| Compound | Symmetry | Theory | ε1 at 633 nm | Im(ε) at 633 nm |
|---|---|---|---|---|
| hexagonal La₃AuAl₃Ge₂ | P6̄2m, no. 189 | r²SCAN | 4.0 | 24 |
| cubic CoNiCuGa | F4̄3m, no. 216 | r²SCAN | -11 | 15 |
| monoclinic Pd₂Cu₅Au₅ | C2/m, no. 12 | r²SCAN | -10 | 13 |
| rhombohedral Y₈GeTe₄S₃ | R3̄m, no. 166 | r²SCAN+rVV10 | 0.11 | 11 |
| YTc2 | P63/mmc | r²SCAN | -8.3 | 29 |
| monoclinic Y₃Pd₇P₄ | C2/m, no. 12 | r²SCAN | 5.0 | 14 |
| orthorhombic MgZn₂In | Amm2, no. 38 | r²SCAN | -32 | 32 |
| tetragonal Rh₄Zn₃Al | P4/mmm, no. 123 | r²SCAN | -0.55 | 13 |
| LaIrPdGa2 | P4/nmm | r²SCAN | -3.4 | 15 |
| tetragonal Mg₃PdZn₂ | P4/mmm, no. 123 | r²SCAN | -28 | 13 |
| tetragonal PtCu₂ | I4₁/amd, no. 141 | r²SCAN | -12 | 20 |
| tetragonal TiTaFe₂ | P4/mmm, no. 123 | r²SCAN | 4.9 | 27 |